Crystal	Space group	System	Method	Theoretical band gap [eV]
Cs2Mg2KTlTe4	Cm	+1.5% shear strain between [100] and [010]	revPBE0	3.11
tetragonal Mg₄MnSe₄Te	I-4, tetragonal	-	hybrid DFT (HSE06)	3.04